DFT results

HSE06 predicts that a Si vacancy near the interface of pseudomorphic Si on Si0.75Ge0.25(001) (2.0 Å into the Si from interface 1, at a site bonded to 4 Si) (remark: one site in one model; this method missed its lab check) has an A$_{iso}$(29Si) of the atom with the highest spin population, q = +1 of -240.7 MHz.